First-principles data

Q: What does PBEsol on HSE06 bands + spin-orbit coupling give for AlBP2 [R3m, rhombohedral] (-1% biaxial strain in the (11-20) plane)?
A: The electron mobility at 300 K (normal to the strained plane) is 660.7 cm²/(V s).

Task: estimate the PBEsol on HSE06 bands + spin-orbit coupling result for CuAu-ordered Ga0.5Al0.5N [P-4m2, tetragonal] (-1% biaxial strain in the (001) plane).
Answer: electron mobility at 300 K (normal to the strained plane) 902.2 cm²/(V s), hole mobility at 300 K (mean over directions) 72.49 cm²/(V s), hole mobility at 300 K (in the strained plane, on average) 78.23 cm²/(V s) and hole mobility at 300 K (normal to the strained plane) 61.01 cm²/(V s)
Experimentally, Ga0.5Al0.5N (alloy, P63mc) has an electron mobility of 74 cm²/(V s) (film, 4.4e+18 carriers per cm³, n-type, Si-In co-doped). Experimentally, Ga0.5Al0.5N (alloy, wurtzite, P63mc) has a hole mobility of 2.7 cm²/(V s) (film, 2.2e+17 carriers per cm³, p-type, Mg-doped, on AlN/sapphire template).